Q: What does DFT (r2SCAN) give for CaZn3 (#62)?
A: The nearest neighbours (Zn–Zn) is 2.55 Å and the nearest neighbours (Ca–Zn) is 2.95 Å.

Task: estimate the DFT (r2SCAN) result for Tl3Yb (#221).
Answer: nearest neighbours (Yb–Tl) 3.37 Å

Q: What does DFT (r2SCAN) give for Ir2NbSb2Sc (#31)?
A: The nearest neighbours (Nb–Ir) is 2.55 Å, the nearest neighbours (Ir–Sb) is 2.66 Å and the nearest neighbours (Sc–Ir) is 2.74 Å.

Task: estimate the DFT (r2SCAN) result for CaGaPd (#189).
Answer: nearest neighbours (Pd–Ga) 2.69 Å and nearest neighbours (Ca–Pd) 2.91 Å

Task: estimate the DFT (r2SCAN) result for Ni5V (#12).
Answer: nearest neighbours (Ni–Ni) 2.45 Å and nearest neighbours (V–Ni) 2.45 Å

Q: What does DFT (r2SCAN) give for As3Ca2Pd4Sb (#115)?
A: The nearest neighbours (Pd–As) is 2.43 Å, the nearest neighbours (Pd–Sb) is 2.64 Å and the nearest neighbours (Ca–As) is 3.25 Å.

Task: estimate the r2SCAN+rVV10 result for C20H15N3O2 (#2).
Answer: nearest neighbours (H–N) 1.02 Å, nearest neighbours (C–H) 1.08 Å, nearest neighbours (C–O) 1.23 Å, nearest neighbours (C–N) 1.32 Å and nearest neighbours (C–C) 1.37 Å

Task: estimate the DFT (r2SCAN) result for P3Sc2Y (#71).
Answer: nearest neighbours (Sc–P) 2.66 Å and nearest neighbours (Y–P) 2.73 Å

Task: estimate the r2SCAN+rVV10 result for Bi2K3NdSe6 (#12).
Answer: nearest neighbours (Bi–Se) 2.96 Å, nearest neighbours (Nd–Se) 2.97 Å and nearest neighbours (K–Se) 3.27 Å

Task: estimate the r2SCAN+rVV10 result for PaOCl (R-3m).
Answer: nearest neighbours (Pa–O) 2.28 Å and nearest neighbours (Pa–Cl) 2.94 Å

Q: What does r2SCAN+U give for Ra2NiNpO6 (Fm-3m)?
A: The nearest neighbours (Np–O) is 2.08 Å, the nearest neighbours (Ni–O) is 2.13 Å and the nearest neighbours (Ra–O) is 2.98 Å.

Q: What does DFT (r2SCAN) give for WMo3 (Pm-3n)?
A: The nearest neighbours (Mo–Mo) is 2.52 Å and the nearest neighbours (W–Mo) is 2.81 Å.

Q: What does DFT (r2SCAN) give for BaCo2Al5 (Immm)?
A: The nearest neighbours (Co–Al) is 2.27 Å and the nearest neighbours (Ba–Al) is 3.52 Å.

Q: What does DFT (r2SCAN) give for Zr4Mn7Ge6 (Im-3m)?
A: The nearest neighbours (Mn–Ge) is 2.55 Å and the nearest neighbours (Zr–Mn) is 2.88 Å.

Q: What does DFT (r2SCAN) give for Ho4InIr (#216)?
A: The nearest neighbours (Ho–Ir) is 2.78 Å, the nearest neighbours (In–In) is 3.18 Å and the nearest neighbours (Ho–In) is 3.21 Å.

Q: What does DFT (r2SCAN) give for InSb3Zr5 (#193)?
A: The nearest neighbours (Zr–In) is 2.89 Å, the nearest neighbours (Zr–Sb) is 2.93 Å and the nearest neighbours (Zr–Zr) is 2.95 Å.

Task: estimate the DFT (r2SCAN) result for 6-MnP4 (P-1).
Answer: nearest neighbours (P–P) 2.18 Å and nearest neighbours (Mn–P) 2.20 Å

Q: What does DFT (r2SCAN) give for C7MoSc12 (#148)?
A: The nearest neighbours (Sc–C) is 2.21 Å and the nearest neighbours (Mo–C) is 2.28 Å.

Q: What does DFT (r2SCAN) give for Zr2PtGa2 (P4/mbm)?
A: The nearest neighbours (Ga–Ga) is 2.49 Å, the nearest neighbours (Pt–Ga) is 2.53 Å and the nearest neighbours (Zr–Ga) is 2.75 Å.

Q: What does DFT (r2SCAN) give for Mg6PtAg3 (P21/m)?
A: The nearest neighbours (Mg–Pt) is 2.66 Å, the nearest neighbours (Mg–Ag) is 2.76 Å and the nearest neighbours (Mg–Mg) is 2.88 Å.

Q: What does DFT (r2SCAN) give for BaAu2In2 (I4/mmm)?
A: The nearest neighbours (Au–Au) is 2.83 Å, the nearest neighbours (Au–In) is 2.84 Å and the nearest neighbours (Ba–Au) is 3.57 Å.

Q: What does DFT (r2SCAN) give for C3Ga3Mo4Ta2 (#15)?
A: The nearest neighbours (Mo–C) is 2.12 Å, the nearest neighbours (Ta–C) is 2.15 Å and the nearest neighbours (Mo–Ga) is 2.74 Å.

Task: estimate the DFT (r2SCAN) result for CrNiRh2 (#139).
Answer: nearest neighbours (Cr–Rh) 2.61 Å and nearest neighbours (Ni–Rh) 2.61 Å

Task: estimate the DFT (r2SCAN) result for AgNb2 (#69).
Answer: nearest neighbours (Ag–Ag) 2.78 Å and nearest neighbours (Nb–Nb) 2.78 Å

Task: estimate the DFT (r2SCAN) result for B6Fe20Ta3 (#225).
Answer: nearest neighbours (Fe–B) 2.14 Å and nearest neighbours (Ta–Fe) 2.51 Å

Task: estimate the DFT (r2SCAN) result for Ba2Ga3Pt4Si (#115).
Answer: nearest neighbours (Pt–Ga) 2.53 Å, nearest neighbours (Pt–Si) 2.53 Å and nearest neighbours (Ba–Pt) 3.40 Å

Q: What does DFT (r2SCAN) give for Bi2Rh3S2 (#199)?
A: The nearest neighbours (Rh–S) is 2.30 Å and the nearest neighbours (Rh–Bi) is 2.83 Å.

Task: estimate the DFT (r2SCAN) result for AlPt3Ti2 (#65).
Answer: nearest neighbours (Pt–Al) 2.67 Å and nearest neighbours (Ti–Pt) 2.67 Å

Q: What does DFT (r2SCAN) give for AmBaF5 (#15)?
A: The nearest neighbours (Am–F) is 2.35 Å and the nearest neighbours (Ba–F) is 2.70 Å.

Task: estimate the DFT (r2SCAN) result for AuMn2Zr6 (#71).
Answer: nearest neighbours (Mn–Mn) 2.55 Å, nearest neighbours (Zr–Mn) 2.63 Å and nearest neighbours (Zr–Au) 2.90 Å

Q: What does DFT (r2SCAN) give for Hf2TiNi2Pd2As4 (Pm)?
A: The nearest neighbours (Ni–As) is 2.35 Å, the nearest neighbours (Pd–As) is 2.48 Å, the nearest neighbours (Hf–As) is 2.58 Å and the nearest neighbours (Ti–As) is 2.64 Å.

Task: estimate the DFT (r2SCAN) result for Au2In (Cmc21).
Answer: nearest neighbours (Au–In) 2.78 Å